First-principles data

When a Mn dopant on a Zr site (Mn(Zr)) in monoclinic ZrO2 (P21/c) (charge -2, spin 5/2, about C1 symmetry, nucleus: O with 2 Zr at 1.98 to 2.07 Å and 1 Mn at 2.12 Å, 2.12 Å from the atom with the most spin) is calculated with hybrid DFT (HSE06), the local p-channel spin population (PAW-sphere projection) is 0.017 electrons.